Computed values

Crystal; Space group; System; Functional; Remark; Calculated band gap [eV]
Rb2PdF3Br(110) surface; Amm2; 3.6 Å film; HISS; doubtful: the cells may differ in a second way, such as a distortion that only some of them made, so their differences needn't come from the stated change; 5.04
Zr2PdAl2(100) surface; P4/mbm; 12.9 Å film; DFT-HSE06; -; 0.00
VAlF5(001) surface; Immm; 7.6 Å film; r2SCAN+D3(BJ)-ATM; -; 2.42
NiSnSb; R-3m; -; rMS-RPBEl; -; 0.00
La2Fe3; P-3m1; -; HISS; -; 0.00
Sc3InGa4O12; C2/m; -; DFT-HSE06; -; 4.38
Mg5Y; P4/mmm; -; r2SCAN+D3(BJ); -; 0.00
Ti3InN(100) surface; C2/m; 4.4 Å film; r2SCAN+SOC; -; 0.00
BeZnTe2; Cm; (010) surface, 8.2 Å film; DFT-PBEsol; -; 1.85
ZrAl2Si; I4/mmm; -; r2SCAN+rVV10; -; 0.00
Mn3Co; -; thin (0001)-oriented layer, about 8 Å thick, with Ir for the outermost Co; DFT-HSE06; -; 0.00
Ti3ZnN; R-3m; -; HISS; -; 0.00
Ti4WGe3; I4/mcm; (101) surface, 11.3 Å film; HSE12s; -; 0.00
InSnBi; I4mm; (100) surface, 7.2 Å film; DFT-HSE06; -; 0.00
LaRhSn2; Cmcm; (001) surface, 6.9 Å film; HSE12; -; 0.00
GdCuGe; P63/mmc; -; DFT-HSE06; -; 0.00